Computed values

Within LAK on r2SCAN geometries, an O atom (neighbours Zn at 2.12 Å (which has 5 O), In at 2.13 Å (4 O), In at 2.15 Å (4 O); 2.11 Å from the defect) at an O vacancy (charge +1; the missing O was bonded to 2 In and 2 Zn; nearest metals Zn at 2.0 Å, In at 2.0 Å, In at 2.1 Å, Zn at 2.2 Å and Zn at 3.1 Å) in amorphous oxide with a metal composition of In:Ga:Zn = 5:1:6 (remark: not checked against measurements; a learned potential made the glass; it may ionize in a larger cell; this form is never the stable one in HSE06) is found to have an oxygen-17 isotropic hyperfine coupling (HFC) of -54.4 MHz, a ¹⁷O hyperfine coupling Axx (smallest-magnitude principal value) of -41.8 MHz, a principal value of A(¹⁷O) with the second-largest magnitude of -42.1 MHz and a principal value of A(¹⁷O) with the largest magnitude of -79.3 MHz.
an O dangling bond (backed by one Si) near the interface of SiO2 on Si(111) (4.2 angstroms inside the SiO2 (amorphous) from interface 1) was studied in HSE06 (remark: one site in one model; one charge is only metastable; the defect moves or rebonds away from this site; this method missed its lab check), where its trap energy ET − EV for the +1/-1 transition, referenced to the Si valence band equals 1.29 eV, its EC − Et (+1/-1, Si) equals -0.16 eV, its E(+1/-1) − EV, with EV of amorphous SiO2 equals 4.84 eV and its thermodynamic transition level (+1/-1), energy below the conduction band minimum of amorphous SiO2 equals 2.64 eV.
Within rev-vdW-DF2, P(CH3)3 adsorbed on Al-terminated θ-CuAl2(001) precovered with 10.9 Al per nm² (1.46 nm² surface supercell) (remark: this method missed its lab check on clean surfaces) is found to have a binding energy to the surface (negative if bound) of -1.22 eV and a change in adsorbate binding energy from the clean surface (positive = weakened, negative = strengthened) of -0.03 eV.
the scission of the Si-N bond of Si(OH)3-N(SiH3)2 (a Si3N4 model cluster) by H2PO4⁻ in aqueous solution (3 additional explicit water molecules, 1 M etchant, associative mechanism) was studied in ωB97M-V/SMD//B3LYP-D4 (remark: this method missed its lab check; the change with temperature is unreliable; ωB97M-V's Si-N barriers are far below those from measured etch rates), where its effective activation Gibbs energy at 80 °C (maximum rise above the lowest preceding minimum, reactants included) equals 79.2 kJ/mol, its decadic logarithm of the Eyring–Polanyi rate per bond in s⁻¹ at 80 °C with etchant at 1 mol dm⁻³ equals 1.2, its effective activation Gibbs energy at 160 °C (maximum rise above the lowest preceding minimum, reactants included) equals 96.5 kJ/mol and its decadic logarithm of the Eyring–Polanyi rate per bond in s⁻¹ at 160 °C with etchant at 1 mol dm⁻³ equals 1.3.
An In atom (bonded to 6 O; 3.05 Å from the defect) at interstitial H (charge +1; as a hydroxyl; nearest metals Zn at 2.4 Å, Ga at 2.5 Å, In at 2.8 Å, In at 2.9 Å and Zn at 2.9 Å) in InGaZnO4 in the amorphous phase was studied in r²SCAN (remark: not checked against measurements; a learned potential made the glass; includes a lasting rearrangement of the glass; without the cell's charged background, about 0.2 eV higher per unit of positive charge; with the core hole its sign may differ), where its initial-state In 1s binding energy relative to the average for indium in the defect-free film equals -0.32 eV and its initial-state In 1s core-level binding energy shift relative to the same atom in the defect-free structure equals -0.06 eV.
Within ωB97M-V/SMD//B3LYP-D4 with 12 explicit outer waters, aqueous [Ga(C2H7O7P2)(H2O)4]²⁺ (octahedral, singlet, ligand bound by 2 phosphoryl O, protonated at alcohol O and phosphoryl O ×3; ligand, in any protonation state: 1-hydroxyethane-1,1-diphosphonate) is found to have a total charge on the outer waters from IAO population analysis of 0.90 e.
The etch step (*N)3Si(NH2) + HCl(g) → (*N)3SiCl + NH3(g) (HCl replacing NH2) on amorphous Si3N4 with 4.3 NH2 and 4.3 NH per nm² (at the Si that starts bonded to N at 1.73, N at 1.73, N at 1.79 and N at 1.79 Å, whose 1.73 Å bond breaks, 1.16 nm² cell) was studied in r2SCAN+rVV10 (remark: one patch of a glass that a learned potential made; one site of one small amorphous model; the saddle covers only a later part of the step; the surface is metastable, as it has a lower form), where its Si-Cl distance at the transition state (a bond that the reaction forms) equals 2.14 Å, its N-H distance at the transition state (a bond that the reaction forms) equals 1.01 Å, its chlorine–hydrogen separation in the transition state for the bond that breaks equals 2.59 Å and its silicon–nitrogen separation in the transition state for the bond that breaks equals 2.65 Å.
the N dopant at the O site of amorphous Ga-Zn-O with cation ratio Ga:Zn = 5:1 (on a threefold-coordinated O site with Ga neighbors at 1.83, 1.86 and 1.93 Å in the pristine host) was studied in HSE06 (relaxed in HSE06) (remark: a learned potential made the glass; not checked against measurements, and a related check on crystals missed; the RPA puts such levels lower in energy; one site in one model; includes a lasting rearrangement of the glass), where its charge-state transition level (-1/+1) under the CBM equals 1.51 eV.
the gas-phase reaction B(iPr)3 → B(iPr)2 + iPr was studied in a collision-limit estimate on r2SCAN-D4//PBE0-D3(BJ) (remark: not checked against measurements), where its maximum possible log10 k∞ at 200 °C, k∞ in s⁻¹ equals -18.4, its maximum possible log10 k∞ at 300 °C, k∞ in s⁻¹ equals -11.5 and its maximum possible log10 k∞ at 400 °C, k∞ in s⁻¹ equals -6.7.
Within harmonic transition-state theory on rev-vdW-DF2, the reaction Ti(CH3CH(CH2)CH3)CpCl2* → Ti(CH3C(CH2)CH3)CpCl2* + H* on Al-terminated Al3Ti(110) (remark: this method missed its lab check on barriers; the barrier may be too low, as DFT didn't follow the whole path) is found to have a 200 °C forward rate constant, log10(k/s⁻¹) of 5.6, a 300 °C forward rate constant, log10(k/s⁻¹) of 6.9, a 400 °C forward rate constant, log10(k/s⁻¹) of 7.8 and a log10 of the reverse rate coefficient in s⁻¹ per surface site at 300 °C, for unit coverages of the reacting species of 10.1.
Ir_5/RuO2(110) (clean surface) (minimum-energy surface-parallel geometry) was studied in PBEsol (remark: the slab's magnetism may be an artefact), where its shortest Ir-Ir bond length in the cluster equals 2.35 Å, its d_min(O_surf) equals 1.90 Å, its total Bader charge of the cluster equals 1.48 e, its ms of the cluster (Hirshfeld, net) equals 0.0 Bohr magnetons and its energy to detach the cluster from the support with its shape held frozen (positive if bound) equals 11.43 eV.
Si replacing Sc at the coincidence interface between Al3Sc(111) and Ti(0001) (0.87 nm² of interface per solute atom, supercell with 1:4 surface cells, rotation angle 0°, in-plane strains in Ti of -1.6% and -1.6%) was studied in r²SCAN (remark: not checked against measurements; an idealized interface, with no sites tried inside the Ti; the conductor would break within itself first), where its substitutional-solute segregation energy to the Al3Sc fracture surface from bulk Al3Sc (negative for favorable segregation) equals -0.97 eV.
W–ligand bond scission on W(110) (W(N(CH3)2)2* → W(N(CH3)2)* + N(CH3)2*) was studied in harmonic transition-state theory on RPBE//rev-vdW-DF2, where its 200 °C forward rate constant, log10(k/s⁻¹) equals -0.8, its 300 °C forward rate constant, log10(k/s⁻¹) equals 1.7, its 400 °C forward rate constant, log10(k/s⁻¹) equals 3.4 and its log10 of the reverse rate coefficient in s⁻¹ per surface site at 300 °C, for unit coverages of the reacting species equals 8.7.
Within r2SCAN+rVV10, the reaction BuSH → SBu* + H* (by S-H scission, opening one of the surface's Si-O bonds; BuSH = butanethiol) on amorphous SiO2 with Si-bound CH3 groups at an areal density of 4.1 nm⁻² (1.45 nm² surface unit cell) (remark: one patch of a glass that a learned potential made; the slab may have a lower form) is found to have a Bader net atomic charge of the reacting Si at the saddle point of 3.25 e, a Bader net atomic charge of the reacting O at the saddle point of -1.57 e, a Bader net atomic charge of the reacting S at the saddle point of -0.54 e and a Bader net atomic charge of the reacting H at the saddle point of 0.46 e.
Within RPBE, the Σ3 (111)[1-10] symmetric tilt grain boundary in CsCl-type IrAl (uniaxial strain along the GB normal at 0 K with no lateral strain, 32-site bicrystal supercell, shortest dimension 4.2 Å, 14 Å between GBs, E_cut = 450 eV, zero strain at the clean bicrystal length, positive in tension) (remark: not fully relaxed) is found to have a normal stress σ at a strain of 16.5% of 17.2 GPa and a normal stress σ at a strain of 18% of 17.1 GPa.
Within r2SCAN+rVV10, tetragonal ZrO2 in P42/nmc with Al at 6.25% and Ga at 6.25% of the cation sites and O vacancies at 3.12% of the O sites for charge neutrality (zero stress, one Zr28Al2Ga2O62 special quasirandom structure (SQS)) (remark: the tetragonal cell is distorted, and is tetragonal only on average) is found to have a mean Z* of Al of 3.21 e, a mean Z* of Zr of 5.29 e, a mean Z* of Ga of 3.36 e and a mean Z* of O of -2.60 e.
Within r2SCAN with HSE06 band edges, Fe on Mg's site in MgAl2O4 spinel (Fd-3m) (remark: less sure for a partly filled d or f shell; the host's gap may be too narrow; this method missed its lab check) is found to have a charge-state transition level (0/+1) referenced to the VBM of 3.78 eV, a charge-state transition level (0/+1) under the CBM of 3.40 eV, a charge-state transition level (-1/0) referenced to the VBM of 6.72 eV and a charge-state transition level (-1/0) under the CBM of 0.46 eV.
Al on Pd's site in Pd2Al3 (P-3m1) was studied in LAK + defect scattering theory (remark: not checked against measurements), where its isotropic average of the dilute-limit defect resistivity per at.% equals 8.10 μΩ cm per at.%.
Within RPBE//rev-vdW-DF2, O adatom on Ni/Si-terminated NiSi(111) (remark: the same calculation in rev-vdW-DF2 missed its lab check) is found to have a reaction energy of formation from gaseous H2O and gaseous H2 of -0.91 eV.
Within r2SCAN+rVV10//rev-vdW-DF2, SiH3N(CH3)2* → N(CH3)2* + SiH3* on Si-terminated Mo3Si(110) (remark: the same calculation in rev-vdW-DF2 missed its lab check; the barrier may be too low, as DFT didn't follow the whole path) is found to have a barrier height from the adsorbed reactant to the transition state of 1.66 eV and an energy of the activated complex relative to the reactant in the gas phase of -0.80 eV.
An ordered monolayer of the phosphonic acid C10H6F17O3P (R-PO(OH)2 → RPO3* + H2, R = 1H,1H,2H,2H-perfluorodecyl) on bare Ru(0001) was studied in r2SCAN+rVV10 on rev-vdW-DF2 geometries (remark: not checked against measurements; a small difference, which magnifies errors), where its reaction energy ΔEr per molecule inserted into the monolayer (from 2.27 to 2.65 molecules/nm², negative if downhill) equals -4.3 eV and its reaction energy ΔEr per molecule inserted into the monolayer (from 2.65 to 3.17 molecules/nm², negative if downhill) equals -3.5 eV.
Bi_As at the Ga core of the 90° Shockley partial dislocation in GaAs (F-43m) (Burgers vector 1/6⟨112⟩, line along ⟨110⟩, glide plane (111), core structure: glide set, with the double-period reconstruction, one defect per 16.0 Å of line) was studied in r²SCAN (remark: this method missed its lab check in Si), where its binding energy to the dislocation in charge state 0 (positive = attractive) equals 0.59 eV.
A surface Si atom (bonded to 3 Co and 3 Si, and to Co of the adsorbate; 0.1 Å above the adsorbate-free surface's top heavy atom) beside intact adsorbed CoCp(CO)2 on clean Si-Co-Si trilayer-terminated CoSi2(111) (at a coverage of 0.91/nm²) was studied in r2SCAN+rVV10 (remark: partly dissociated, with a bond stretched by over 18%), where its shortest Si–Co bond length equals 2.26 Å, its longest Si–Co bond length equals 2.31 Å, its shortest Si-Si bond distance equals 2.59 Å, its max. Si-Si bond distance equals 2.61 Å and its Si–Co bond length to the adsorbate equals 2.34 Å.
Within PBEsol, the band of the antisymmetric Si-H stretch of SiH2 bonded to Cl and Si (one mode per cell) at the reacting site after the step SiH2Cl2(g) → SiH2Cl* + Cl* (at the two atoms of one dimer (bare Si and bare Si)) on otherwise H-covered Si(001)-2×1 (2.4 nm² cell) (remark: the product may have lower forms) is found to have an ω_harm of 2149 cm-1.
Within r2SCAN+rVV10, one Ne atom in Si28B6P4O75 glass (a borophosphosilicate with Si, B and P in the atomic proportions 14:3:2) (deepest energy well in a single cell, centered 2.92 Å from the closest atom of the undisturbed matrix, with a closest contact of 2.93 Å between Ne and O) (remark: not checked against measurements; the glass is a bond-switching model) is found to have an incorporation energy E_inc (free-gas reference, negative means bound) of -0.15 eV and a zero-point vibrational energy (ZPVE) correction to the solution energy of 0.01 eV.
A freestanding 1.35 nm thick membrane with (100) surface orientation, made of Ir (Fm-3m) (conduction along [001] at 300 K, 7 atomic planes thick) was studied in PBEsol + non-self-consistent spin-orbit coupling on rescaled r2SCAN geometries (remark: not checked against measurements), where its ballistic conductance per unit width equals 26.0 G₀/nm, its G_ballistic/A equals 1.50 ×10¹⁵ S/m², its area-normalized ballistic conductance relative to bulk equals 0.771 and its ratio of electrical conductivity to that of the bulk for a common constant relaxation time equals 0.574.
Within r²SCAN, an O atom (bonded to 1 Ga and 2 Zn; 3.34 Å from the defect) at an O vacancy holding two H (charge +2; as one H on metal and a hydroxyl; the missing O was bonded to 2 In and 2 Zn; nearest metals In at 2.0 Å, Zn at 2.5 Å, In at 2.8 Å, Zn at 3.1 Å and Zn at 3.5 Å) in amorphous oxide with a metal composition of In:Ga:Zn = 1:1:2 (remark: not checked against measurements; a learned potential made the glass; without the cell's charged background, about 0.2 eV higher per unit of positive charge; with the core hole its sign may differ) is found to have an initial-state O 1s binding energy relative to the average for oxygen in the defect-free film of -0.28 eV and an initial-state O 1s core-level binding energy shift relative to the same atom in the defect-free structure of 0.00 eV.
Within RPBE//rev-vdW-DF2, HCN on Si-terminated tetragonal MoSi2(112) with 16.9 preadsorbed Si atoms/nm² (1.24 nm² surface supercell) (remark: the same calculation in rev-vdW-DF2 missed its lab check on clean surfaces; the surface itself rearranges; the layer rearranges into a lower form than its reference; the layer has a lower arrangement that the search missed) is found to have a binding energy to the surface (negative if bound) of -1.27 eV and a change in adsorbate binding energy from the clean surface (positive = weakened, negative = strengthened) of -0.38 eV.
The reaction Ga* + 3 F* + Sn(acac)2(g) → Ga vacancy + GaF2(acac)(g) + SnF(acac)(g) at a top Ga atom (originally bonded to 3 F and 2 O) on fluorinated (010)-oriented beta-phase Ga2O3, fluorine areal density 11.6×10¹⁴ cm⁻² (surface unit cell of 1.37 nm²) was studied in HSE06-D3(BJ)//r2SCAN+rVV10 (remark: r2SCAN+rVV10 missed its lab check on which materials etch; the surface is metastable, as it has a lower form), where its overall reaction energy per atom removed equals 3.05 eV.
Within CCSD(T)//ωB97X-D3(BJ), the gas-phase dissociative electron attachment e⁻ + W(NMe2) → W + NMe2⁻ (remark: not checked against measurements; includes a large, rough spin-orbit shift; a ground state's spin is unsure) is found to have a thermochemical threshold at 0 K of 3.06 eV.
α-Al2O3(0001) (initially bare) at a coverage of 15.3 HCl/nm² (surface unit cell of 1.37 nm²) was studied in HSE06//r2SCAN+rVV10 (remark: a rebuilt layer, which a real surface needn't reach), where its HOMO level of the slab's upper half relative to vacuum equals -8.51 eV and its lowest unoccupied state in the upper half of the slab, referenced to the vacuum level equals -2.71 eV.
The reaction O-H* + MoO2Cl2 → O-MoO2Cl* + HCl (first ligand exchange) on Ge(100)-(2×1) with one OH and one H per dimer, all OH on the same side of the dimer row (surface cell area 1.28 nm²) was studied in transition-state theory on r2SCAN+rVV10 (remark: this method missed its lab check on barriers), where its log10(rate/s⁻¹) per free site from the gas at 1 Torr, 400 °C equals 4.1, its log10 of the rate constant in s⁻¹ from the adsorbed state at 100 °C equals 5.4, its log10 of the rate constant in s⁻¹ from the adsorbed state at 200 °C equals 7.0, its log10 of the rate constant in s⁻¹ from the adsorbed state at 300 °C equals 8.0 and its log10 of the rate constant in s⁻¹ from the adsorbed state at 400 °C equals 8.7.